Calculated properties

compound, symmetry, case, theory, result
SiGe2C, "P-4m2, no. 115", +1.5% uniaxial deformation along [100], PET-MAD-S 1.6 (machine-learned potential), strain energy per atom 1.749 meV/atom; axial stress under uniaxial loading (tensile positive) 2.349 GPa
CoAgO2, "R-3m, no. 166", "uniaxial strain ∥ [0001]: +1.5%, transverse dimensions constant", CHGNet 0.3.0+D3(BJ) (machine-learned potential), strain energy per atom 2.512 meV/atom; axial stress under uniaxial loading (tensile positive) 4.093 GPa
Bi7As3, "Cm, no. 8", biaxially strained by -3% in the (010) plane, DFT (PBE), strain energy per atom 11.86 meV/atom; average in-plane stress (σxx + σyy)/2 (tensile > 0) -1.831 GPa
Nb2Zr3O10, "C2/m, no. 12", -0.8% uniaxial deformation along [100], DFT (PBEsol), strain energy per atom 0.332 meV/atom; axial stress under uniaxial loading (tensile positive) -1.458 GPa
SnSi6Ge7, "R3, no. 146", biaxially strained by +0.8% in the (0001) plane, DFT (PBEsol), strain energy per atom 1.510 meV/atom; average in-plane stress (σxx + σyy)/2 (tensile > 0) 1.394 GPa
Mg2SiO4, Fd-3m, -1% uniaxial strain along [001], rigid-ion Morse (force field), strain energy per atom 0.698 meV/atom; axial stress under uniaxial loading (tensile positive) -2.328 GPa
chalcopyrite MgSiP2, -, "+3% equibiaxial strain in (001), other strain components zero", PET-OMAD-S (machine-learned potential), strain energy per atom 18.89 meV/atom; average in-plane stress (σxx + σyy)/2 (tensile > 0) 4.568 GPa
KMgH3, Pm-3m, +1.5% biaxial strain in the (001) plane, SevenNet-l3i5 (machine-learned potential), strain energy per atom 1.226 meV/atom; average in-plane stress (σxx + σyy)/2 (tensile > 0) 0.987 GPa
AlFeCo2, "Fm-3m, no. 225", +1.5% uniaxial deformation along [001], CHGNet 0.3.0 (machine-learned potential), strain energy per atom 0.349 meV/atom; axial stress under uniaxial loading (tensile positive) 0.578 GPa
Al2Mo3Ti3C4, "P3m1, no. 156", "+2% equibiaxial strain in (10-10), other strain components zero", PET-OMat-S (machine-learned potential), strain energy per atom 13.41 meV/atom; average in-plane stress (σxx + σyy)/2 (tensile > 0) 8.056 GPa
NaSmS2, P4/mmm, -1.6% biaxial strain in the (001) plane, PET-OMat-S (machine-learned potential), strain energy per atom 4.978 meV/atom; average in-plane stress (σxx + σyy)/2 (tensile > 0) -2.203 GPa
zinc-blende SnSi, -, biaxially strained by -3% in the (111) plane, GFN1-xTB (tight binding), strain energy per atom 16.51 meV/atom; average in-plane stress (σxx + σyy)/2 (tensile > 0) -3.274 GPa
HfS2, -, "isolated sheet, uniaxial strain εxx = +2%, x ∥ shortest lattice vector", RPBE, strain energy per atom 3.072 meV/atom; 2D uniaxial stress σ (positive in tension) 1.424 N/m
Ag4Zr3Ge2, "P-62m, no. 189", biaxially strained by -1% in the (0001) plane, PET-OMat-S (machine-learned potential), strain energy per atom 1.172 meV/atom; average in-plane stress (σxx + σyy)/2 (tensile > 0) -1.029 GPa
YSc2InN4, P2/m, "+1% uniaxial strain along [001], other dimensions held", PET-MAD-S 1.6 (machine-learned potential), strain energy per atom 1.402 meV/atom; axial stress under uniaxial loading (tensile positive) 3.498 GPa
NiMn2O3, "P-3m1, no. 164", "uniaxial strain ∥ [0001]: -2.4%, transverse dimensions constant", rigid-ion Morse (force field), strain energy per atom 4.995 meV/atom; axial stress under uniaxial loading (tensile positive) -6.541 GPa